Compound & Symmetry & Functional & Result \\
\hline
Cu2GeTe2S & Imm2 & r²SCAN & C44 37.2 GPa; C55 36.1 GPa; C66 19.1 GPa \\
Hf$_{3}$NbZn$_{12}$ & P4/mmm & r²SCAN & C11 145 GPa; C12 111 GPa; C13 101 GPa; C33 148 GPa; C44 84.7 GPa; C66 87.3 GPa \\
MnBO$_{3}$ & C2/c & r2SCAN+U & C46 20.2 GPa \\
ZrCuZnSn & Pmmm & r²SCAN & C11 195 GPa; C12 68.9 GPa; C13 89.2 GPa; C22 165 GPa; C23 73.7 GPa; C33 194 GPa \\